SiF3(ads) on Rh(100) / rev-vdW-DF2 / net Bader charge of the adsorbate: 0.11 e / work function change upon adsorption at one adsorbate per 1.16 nm²: 0.57 eV / highest harmonic wavenumber of the adsorbate: 859 1/cm
adsorbed CH3CH2OH on Mo(110) with preadsorbed O at 10.7 atoms/nm², A = 1.12 nm² / rev-vdW-DF2 (remark: the layer has a lower arrangement that the search missed) / net Bader charge of the adsorbate: 0.08 e / ΔΦ_ads: -1.05 eV / highest harmonic wavenumber of the adsorbate: 3481 1/cm
CHCHCHCHCCH adsorbed on Ir(100) / rev-vdW-DF2 / net Bader charge of the adsorbate: -0.57 e / work function change upon adsorption at one adsorbate per 1.19 nm²: -0.92 eV / highest harmonic wavenumber of the adsorbate: 3041 1/cm
CO2* on CO-precovered Ru(10-15), 8.9 CO nm⁻², A = 1.35 nm² / rev-vdW-DF2 (remark: the layer rearranges into a higher form than its reference, and a lower one may exist; the search may have missed a lower arrangement of the layer) / net Bader charge of the adsorbate: -0.89 e / ΔΦ_ads: -0.02 eV / highest harmonic wavenumber of the adsorbate: 1349 1/cm
adsorbed Si2Cl6 on a NiSi(111) surface terminated by nickel and silicon and already carrying 1.9 acetylacetonate ligands per square nanometer, 1.54 nm² cell, acac: acetylacetonate / rev-vdW-DF2 / net Bader charge of the adsorbate: -0.03 e / ΔΦ_ads: 0.16 eV / highest harmonic wavenumber of the adsorbate: 595 1/cm